- NiSi2 in Fm-3m, +2% biaxial strain in the (111) plane: PW91 mean density of states in a window of roughly ±0.2 eV centred on E$_F$ 0.316 states/eV per atom, average electron speed at the Fermi level 6.714 10⁵ m/s
- Cr3Ge in Pm-3n, -3% uniaxial strain along [110], other dimensions held: LDA mean density of states in a window of roughly ±0.2 eV centred on E$_F$ 0.712 states/eV per atom
- Ga$_2$InAs$_2$Sb in P3m1, no. 156, +4.5% biaxial strain in the (0001) plane, other dimensions held: GGA-PBE (remark: doubtful) mean density of states in a window of roughly ±0.2 eV centred on E$_F$ 0.037 states/eV per atom
- Sn$_4$C$_3$Ge in P3m1, no. 156: rev-vdW-DF2 mean density of states in a window of roughly ±0.2 eV centred on E$_F$ 0.225 states/eV per atom
- PtCo$_2$Ir in C2/m, no. 12, +2% biaxial strain in the (001) plane: GGA-PBEsol mean density of states in a window of roughly ±0.2 eV centred on E$_F$ 1.261 states/eV per atom, average electron speed at the Fermi level 3.100 10⁵ m/s, spin polarisation of the electronic states near the Fermi level -33.09 %, maximum atom-resolved spin moment 1.807 μB, average in-plane stress (tensile positive) 8.161 GPa
- Ir$_2$TiHfSi$_4$ in Pm, no. 6, +2% biaxial strain in the (001) plane: optB88-vdW mean density of states in a window of roughly ±0.2 eV centred on E$_F$ 0.553 states/eV per atom
- Ag5NiSn2 in Pmm2: RPBE mean density of states in a window of roughly ±0.2 eV centred on E$_F$ 0.344 states/eV per atom
- Si$_5$C$_3$Ge$_2$ in R3m, no. 160, at 2.5 GPa: LAK mean density of states in a window of roughly ±0.2 eV centred on E$_F$ 0.186 states/eV per atom
- PbCdNa$_2$ in F-43m, no. 216: r²SCAN mean density of states in a window of roughly ±0.2 eV centred on E$_F$ 0.115 states/eV per atom
- PbGe in F-43m: LDA mean density of states in a window of roughly ±0.2 eV centred on E$_F$ 0.164 states/eV per atom, average electron speed at the Fermi level 8.418 10⁵ m/s
- ZrHfN$_2$ in P-6m2, no. 187, -3.6% biaxial strain in the (0001) plane: LDA+SOC mean density of states in a window of roughly ±0.2 eV centred on E$_F$ 0.290 states/eV per atom
- PtPd$_2$Fe in Pmmm, no. 47, -0.8% uniaxial strain along [010]: GGA-PBEsol mean density of states in a window of roughly ±0.2 eV centred on E$_F$ 0.975 states/eV per atom, average electron speed at the Fermi level 3.166 10⁵ m/s, spin polarisation of the electronic states near the Fermi level -30.76 %, maximum atom-resolved spin moment 3.106 μB, E$_{strained}$ − E$_{unstrained}$ 0.407 meV atom⁻¹, uniaxial normal stress (compression negative) -1.052 GPa